Relaxed structures from a DFT study of N on O's site near the interface of SiO2 on the polar faces of Al0.25Ga0.75N

They can include metastable forms and reference structures, such as a clean host or a free molecule. Learned potentials proposed many of the starting structures, and made any amorphous part.

A periodic cell (Al40Ga118H12N151O145Si66, net moment 1 μB), relaxed in HSE06:
532
Lattice="11.0371 11.4701 0 -11.9201 11.4701 0 0.8757 -0.6175 24.9292" pbc="T T T"
N -2.982 7.176 0.495
N -9.175 8.836 0.456
N 2.303 8.836 0.457
N -3.424 18.647 0.496
N -6.853 11.061 0.6
N 4.625 11.06 0.601
N -2.075 4.155 0.696
N 3.296 5.713 0.73
N 0.163 6.443 0.718
N -6.055 7.93 0.699
N 5.424 7.93 0.7
N -2.516 15.625 0.695
N 2.855 17.183 0.731
N -0.278 17.913 0.718
N -5.679 16.36 0.755
N 5.799 16.36 0.755
N -1.106 1.132 0.941
N 1.035 3.391 0.861
N -0.72 9.562 0.855
N -3.693 10.319 0.858
N 7.785 10.319 0.858
N -10.036 11.882 0.878
N 1.443 11.881 0.88
N -1.547 12.602 0.942
N -4.695 13.372 0.88
N 6.783 13.372 0.881
N 0.594 14.861 0.862
N -1.162 21.032 0.854
N -7.785 14.161 0.962
N 3.694 14.161 0.964
Ga -1.183 7.711 1.24
Ga -7.383 9.297 1.224
Ga 4.095 9.297 1.225
Ga -1.624 19.181 1.24
Ga -0.323 4.696 1.348
Ga -3.449 5.406 1.257
Ga 1.923 7.031 1.276
Ga -4.257 8.509 1.313
Ga 7.221 8.509 1.315
Al -10.423 10.062 1.287
Al 1.056 10.062 1.289
Ga -8.173 12.315 1.322
Ga 3.306 12.315 1.324
Ga -0.764 16.166 1.348
Ga -3.89 16.876 1.256
Ga 1.482 18.501 1.275
Ga -2.466 2.392 1.416
Ga 2.789 3.97 1.434
Al 5.021 6.17 1.384
Al -1.99 10.853 1.444
Al 9.489 10.853 1.444
Ga -5.126 11.552 1.36
Ga 6.353 11.552 1.361
Ga -2.907 13.862 1.415
Ga 2.348 15.44 1.434
Al 4.579 17.641 1.384
Al 0.594 1.652 1.466
Al 0.153 13.122 1.467
Ga -6.011 14.639 1.509
Ga 5.468 14.639 1.511
N -3.443 5.45 3.245
N -1.204 7.721 3.218
N -7.371 9.227 3.225
N 4.107 9.227 3.227
N 1.104 9.982 3.207
N -3.884 16.921 3.245
N -1.645 19.19 3.218
N 0.662 21.452 3.205
N 0.628 1.644 3.328
N -0.309 4.691 3.292
N 5.007 6.219 3.283
N 1.973 7.014 3.261
N -4.318 8.483 3.261
N 7.16 8.484 3.262
N -2.033 10.794 3.316
N 9.445 10.794 3.316
N -5.145 11.558 3.308
N 6.333 11.558 3.31
N -8.192 12.325 3.293
N 3.286 12.325 3.295
N 0.187 13.114 3.329
N -0.75 16.161 3.292
N 4.565 17.688 3.283
N 1.532 18.483 3.261
N 2.808 3.998 3.366
N -2.945 13.876 3.357
N 8.533 13.876 3.357
N -6.01 14.676 3.419
N 5.468 14.676 3.421
N 2.367 15.468 3.368
Ga 1.031 3.437 3.949
Ga -2.087 4.211 3.928
Al 3.263 5.75 3.912
Ga 0.165 6.482 3.878
Ga -2.965 7.222 3.896
Al -6.054 7.988 3.867
Al 5.424 7.988 3.868
Al 2.385 8.759 3.886
Ga -0.695 9.5 3.864
Ga -3.817 10.273 3.917
Ga 7.661 10.274 3.918
Ga -6.904 11.019 3.92
Ga 4.574 11.02 3.923
Ga -9.969 11.797 3.878
Ga 1.51 11.797 3.88
Ga -1.595 12.594 3.93
Ga 9.884 12.594 3.93
Ga -7.798 14.126 3.949
Ga 0.589 14.907 3.95
Ga -2.528 15.681 3.928
Al -5.599 16.447 3.923
Al 5.88 16.447 3.924
Al 2.821 17.22 3.912
Ga -0.276 17.952 3.878
Ga -3.406 18.692 3.896
Al 1.944 20.228 3.885
Ga -1.136 20.97 3.863
Ga -4.709 13.343 3.971
Ga 6.769 13.343 3.973
Ga 3.681 14.125 3.951
N 3.234 5.757 5.814
N -2.955 7.247 5.848
N -6.063 8.026 5.778
N 5.415 8.027 5.779
N 2.404 8.74 5.813
N -0.703 9.513 5.812
N -9.982 11.81 5.823
N 1.496 11.811 5.825
N -5.594 16.445 5.817
N 5.884 16.444 5.818
N 2.792 17.226 5.814
N -3.397 18.717 5.848
N 1.963 20.209 5.811
N -1.145 20.983 5.81
N 0.995 3.445 5.878
N -2.037 4.215 5.873
N 0.186 6.453 5.851
N -3.854 10.308 5.872
N 7.623 10.309 5.874
N -6.881 11.008 5.884
N 4.598 11.009 5.887
N -1.601 12.583 5.864
N 9.878 12.582 5.864
N -4.729 13.31 5.905
N 6.75 13.31 5.907
N -7.807 14.12 5.886
N 3.672 14.119 5.89
N 0.554 14.914 5.88
N -2.479 15.686 5.874
N -0.255 17.922 5.851
Al 1.928 6.983 6.421
Al -7.336 9.253 6.447
Al 4.143 9.254 6.449
Ga -2.047 10.782 6.446
Ga 9.432 10.781 6.445
Al 1.487 18.453 6.42
Ga 0.617 1.622 6.468
Ga 2.78 3.96 6.453
Al -0.295 4.697 6.451
Ga -3.399 5.464 6.515
Ga 5.012 6.249 6.499
Ga -1.175 7.744 6.457
Ga -4.303 8.507 6.493
Ga 7.175 8.508 6.494
Ga 1.056 10.033 6.453
Al -5.155 11.555 6.478
Al 6.324 11.557 6.483
Ga -8.221 12.311 6.475
Ga 3.256 12.311 6.479
Ga 0.174 13.092 6.471
Ga -2.937 13.868 6.455
Ga 8.541 13.868 6.455
Ga -6.025 14.659 6.483
Ga 5.455 14.658 6.487
Ga 2.339 15.43 6.455
Al -0.737 16.167 6.452
Ga -3.841 16.935 6.515
Ga 4.57 17.719 6.499
Ga -1.617 19.214 6.456
Ga 0.614 21.502 6.451
N -0.296 4.667 8.334
N 1.93 6.962 8.324
N -0.737 16.137 8.336
N 1.489 18.431 8.323
N 0.649 1.578 8.411
N 2.81 3.92 8.387
N -1.203 7.771 8.403
N -7.3 9.229 8.359
N 4.178 9.231 8.362
N 1.065 10.094 8.419
N -2.041 10.769 8.382
N 9.438 10.767 8.381
N -5.161 11.573 8.371
N 6.317 11.577 8.378
N -8.249 12.355 8.429
N 3.228 12.354 8.435
N 0.204 13.047 8.414
N -2.944 13.855 8.373
N 8.535 13.855 8.373
N -6.058 14.7 8.435
N 5.423 14.698 8.441
N 2.368 15.389 8.389
N -1.645 19.241 8.402
N 0.624 21.563 8.416
N -3.444 5.443 8.466
N 5.061 6.246 8.493
N -4.345 8.48 8.457
N 7.133 8.482 8.458
N -3.885 16.914 8.467
N 4.619 17.716 8.493
Ga 0.117 6.463 8.932
Ga 2.382 8.762 8.908
Al -7.804 14.147 8.934
Al 3.674 14.147 8.937
Ga -0.325 17.934 8.93
Ga 1.941 20.231 8.908
Ga 1.032 3.39 9.029
Ga -2.063 4.165 9.012
Ga 3.278 5.684 9.025
Ga -3.821 10.281 8.995
Ga 7.657 10.283 8.996
Ga -6.918 11.039 9.014
Ga 4.56 11.04 9.02
Al -9.966 11.839 9.036
Al 1.509 11.84 9.043
Ga -1.615 12.572 8.973
Ga 9.867 12.571 8.965
Ga -4.718 13.376 9.005
Ga 6.766 13.379 9.017
Ga 0.591 14.859 9.031
Ga -2.505 15.635 9.012
Ga 2.836 17.154 9.026
Ga -2.965 7.239 9.099
Al -6.056 8.007 9.145
Al 5.423 8.008 9.146
Ga -0.705 9.538 9.07
Al -5.6 16.421 9.132
Al 5.879 16.421 9.132
Ga -3.408 18.71 9.099
Ga -1.145 21.006 9.069
N 2.358 8.688 10.844
N -7.835 14.194 10.772
N 3.644 14.193 10.774
N 1.917 20.158 10.845
N -2.045 4.104 10.922
N 0.155 6.487 10.854
N -3.784 10.289 10.91
N 7.692 10.292 10.912
N -1.63 12.592 10.879
N 9.857 12.585 10.867
N -4.68 13.377 10.944
N -2.486 15.58 10.925
N -0.287 17.962 10.852
N 0.991 3.308 10.974
N 3.204 5.723 11.008
N -2.944 7.24 11.038
N -6.952 11.019 11.001
N 4.527 11.021 11.009
N -9.933 11.855 10.987
N 1.54 11.858 10.997
N 6.812 13.383 10.965
N 0.55 14.778 10.975
N 2.762 17.193 11.01
N -3.388 18.714 11.038
N -6.136 8.078 11.136
N 5.342 8.078 11.136
N -0.657 9.581 11.069
N -5.604 16.399 11.096
N 5.873 16.4 11.094
N -1.096 21.047 11.069
Al 1.875 6.952 11.161
Al 1.434 18.423 11.163
Al 0.546 1.539 11.543
Ga -0.281 4.672 11.513
Ga -10.307 10.048 11.548
Ga 1.17 10.046 11.548
Ga -2.05 10.835 11.538
Ga 9.431 10.832 11.532
Ga -5.131 11.579 11.503
Ga 6.35 11.583 11.512
Ga -8.123 12.464 11.472
Ga 3.352 12.465 11.479
Al -2.923 13.848 11.541
Al 8.58 13.837 11.541
Ga -0.718 16.147 11.506
Ga 2.747 3.89 11.642
Al 0.095 13.014 11.56
Ga -6.099 14.546 11.573
Ga 5.379 14.55 11.572
Ga 2.305 15.361 11.644
Ga -3.317 5.405 11.657
Ga -1.149 7.737 11.729
Ga -4.26 8.54 11.674
Ga 7.216 8.543 11.675
Al -7.537 9.332 11.651
Al 3.94 9.331 11.654
Ga -3.759 16.88 11.659
Ga -1.592 19.206 11.733
Ga 4.973 6.217 11.793
Ga 4.532 17.687 11.793
O -6.833 13.469 13.031
O 4.643 13.469 13.031
O -8.773 9.717 13.107
O 2.702 9.706 13.109
O 0.234 0.944 13.157
H 2.802 3.782 13.165
O -0.095 5.146 13.248
H -0.936 7.849 13.248
O -0.213 12.445 13.183
O 8.875 13.604 13.231
H 2.361 15.251 13.167
O -0.514 16.623 13.24
O -4.999 11.364 13.269
O 6.494 11.397 13.281
H -1.389 19.312 13.254
O -2.78 5.255 13.372
O -3.94 8.904 13.442
O 7.53 8.919 13.441
N -2.81 13.561 13.351
O -3.199 16.749 13.369
O 4.979 6.068 13.62
O 4.546 17.529 13.621
O -2.393 11.029 13.706
O 9.082 11.043 13.713
Si 9.858 12.552 13.938
Si -3.982 10.396 14.022
Si 7.5 10.41 14.026
Si -1.614 12.533 14
Si -1.393 5.236 14.182
Si -1.812 16.684 14.175
Si -6.708 13.746 14.641
Si 4.774 13.744 14.641
O 3.276 7.689 14.683
Si -8.461 9.276 14.688
Si 3.012 9.269 14.693
O 2.85 19.168 14.663
O -5.561 14.908 14.793
O 5.946 14.885 14.783
O 4.39 10.047 14.933
O -7.088 10.058 14.938
Si 4.15 6.349 14.971
Si 3.717 17.827 14.968
O -8.189 14.162 15.148
O 3.302 14.181 15.15
O -1.743 15.365 15.111
O -1.306 3.999 15.213
O 3.018 5.209 15.232
O -1.383 6.545 15.171
O 2.578 16.695 15.237
O -1.778 17.947 15.216
O -0.842 1.456 15.47
O -4.546 10.473 15.546
O 6.928 10.475 15.549
O -1.21 12.873 15.531
O -6.285 12.492 15.553
O 5.181 12.486 15.554
O 1.165 3.227 15.681
O 0.733 14.718 15.689
Si 2.698 3.735 15.818
O -9.595 9.544 15.812
O 1.877 9.552 15.812
Si 2.268 15.22 15.823
O -3.717 5.576 15.899
Si -6.086 10.926 15.857
Si 5.386 10.919 15.856
O -4.146 17.038 15.901
Si -0.401 2.945 15.997
Si -0.823 14.396 15.998
Si -4.793 15.532 16.079
Si 6.691 15.534 16.076
O -6.413 6.562 16.336
O 5.064 6.551 16.335
Si -2.524 6.654 16.291
Si -2.948 18.105 16.3
O -2.836 8.248 16.532
O 8.672 8.235 16.511
O -0.561 9.644 16.652
O -3.77 14.469 16.734
O 7.709 14.47 16.737
O -0.991 21.12 16.656
Si 0.968 9.391 17.16
O -5.967 15.726 17.182
O 5.502 15.727 17.163
Si 0.537 20.859 17.162
O 2.98 3.786 17.387
Si -2.006 9.378 17.358
Si 9.483 9.371 17.352
O -6.546 10.585 17.359
O 4.918 10.579 17.356
O 2.549 15.263 17.391
O -0.843 3.043 17.564
O -2.874 10.723 17.637
O 8.609 10.712 17.632
O -1.291 14.564 17.55
Si 5.599 5.753 17.677
O -2.002 6.161 17.743
Si 5.162 17.224 17.67
O -2.448 17.63 17.763
O 1.083 7.937 17.915
O 0.645 19.405 17.918
Si -2.394 2.951 18.07
Si -2.838 14.434 18.067
O -10.029 10.534 18.229
O 1.433 10.536 18.23
O -4.545 6.265 18.497
O 6.925 6.274 18.505
Si 3.132 4.606 18.746
O 4.39 5.631 18.73
O 3.959 17.103 18.732
Si 2.701 16.079 18.752
Si -3.036 5.761 18.923
O -1.596 8.905 18.855
Si -6.525 11.021 18.913
Si 4.948 11.011 18.911
O -2.999 13.049 18.857
O 8.455 13.04 18.86
Si -3.489 17.233 18.936
O -2.038 20.364 18.851
O 1.83 5.539 18.971
Si -3.433 11.507 18.963
Si 8.043 11.493 18.959
O 1.399 17.011 18.981
O -2.88 4.149 19.064
O -7.422 12.361 19.116
O 4.063 12.358 19.119
O -3.339 15.62 19.067
O -5.004 11.423 19.194
O 6.473 11.393 19.189
Si 1.389 7.064 19.274
Si 0.951 18.535 19.279
O 3.392 3.427 19.806
O -7.011 9.734 19.793
O 4.46 9.727 19.792
Si -10.22 11.09 19.753
Si 1.252 11.091 19.755
O 2.958 14.895 19.808
O 2.11 1.169 19.961
O 2.618 7.804 20.011
O 1.673 12.637 19.961
O 2.178 19.282 20.014
Si -8.329 13.321 20.075
Si 3.154 13.318 20.076
Si -1.515 9.836 20.187
Si 9.968 9.828 20.181
O -0.276 10.861 20.183
O 11.207 10.85 20.172
O -2.558 6.48 20.283
O 0.108 6.892 20.274
O -2.804 10.786 20.271
O 8.679 10.777 20.266
O -3.005 17.947 20.296
O -0.333 18.357 20.275
Si -8.194 9.106 20.716
Si 3.278 9.099 20.715
O -9.318 10.262 20.802
O 2.152 10.254 20.799
Si -1.286 7.121 21.055
Si -1.726 18.587 21.058
O -1.432 8.713 21.323
O -1.869 20.18 21.322
O -7.575 13.359 21.499
O 3.904 13.358 21.501
O -6.125 11.22 22.106
O 5.354 11.219 22.107
O -7.832 8.659 22.241
O 3.643 8.655 22.24
O -1.38 6.463 22.565
Si -6.673 12.634 22.6
Si 4.807 12.633 22.602
O -1.817 17.934 22.57
O 5.363 4.207 23.235
O -5.328 8.638 23.181
O 6.15 8.638 23.181
O 4.922 15.677 23.236
O 0.002 4.289 23.3
O 1.568 7.312 23.262
O -0.438 15.757 23.3
O 1.13 18.781 23.259
O -1.263 1.923 23.392
O -2.693 4.103 23.399
O 2.766 4.705 23.356
O -4.075 6.259 23.409
O 7.405 6.259 23.41
O -5.485 13.418 23.379
O -1.704 13.392 23.392
O 5.994 13.418 23.381
O -3.134 15.572 23.398
O 2.324 16.174 23.357
O 1.553 0.872 23.522
Ga -5.452 10.377 23.54
Ga 6.026 10.376 23.541
O 1.113 12.342 23.523
O 4.683 6.617 23.56
O -2.742 8.331 23.581
O 8.737 8.332 23.58
Si 2.712 8.378 23.559
O -1.137 10.347 23.646
O 10.341 10.348 23.645
O -3.709 10.907 23.593
O 7.769 10.907 23.594
O 4.24 18.087 23.56
Si 2.273 19.848 23.558
Ga 1.204 5.572 23.693
Si -2.519 6.746 23.684
O -9.453 9.862 23.686
O 2.026 9.863 23.686
O -7.79 12.131 23.742
O 3.69 12.13 23.744
Ga -4.897 15.19 23.733
Ga 6.581 15.19 23.734
Ga 0.763 17.041 23.692
Si -2.96 18.218 23.685
Si -1.263 3.465 23.808
Si -1.705 14.935 23.808
Ga -0.193 0.592 23.89
Si 4.214 5.081 23.859
Si -5.323 7.237 23.853
Si 6.156 7.237 23.854
Ga -0.634 12.062 23.891
Si 3.772 16.551 23.859
Si -2.608 9.854 24.02
Si 8.87 9.855 24.02
Si -9.194 11.414 24.05
Si 2.286 11.414 24.051
H 1.939 2.754 24.767
H 0.101 9.044 24.765
H -3.856 12.724 24.786
H 7.621 12.725 24.787
H 1.497 14.224 24.767
H -0.341 20.514 24.764
H -6.814 13.579 24.879
H 4.667 13.578 24.881
